r2SCAN + spin-orbit coupling predicts that negative charge carriers (e⁻) in tsumoite (bismuth monotelluride) (remark: The undoped crystal's own electrons and holes change the coefficient by 10 μV/K or more up to 10²⁰ per cm³ at 300 K, up to 10²⁰ at 600 K and up to 10²⁰ at 900 K, and the second set's often at heavier doping and lower temperature too. Those values, of which some even have their sign reversed, hang on the overlap, and on giving electrons and holes the same relaxation time. r2SCAN can close a real gap. HSE06 gives these bands no gap) has an absolute Seebeck coefficient S(T = 900 K) at doping level N = 1e+18 cm⁻³ of -40 μV/K, an absolute Seebeck coefficient S(T = 900 K) at doping level N = 1e+19 cm⁻³ of -43 μV/K and an absolute Seebeck coefficient S(T = 900 K) at doping level N = 1e+20 cm⁻³ of -75 μV/K.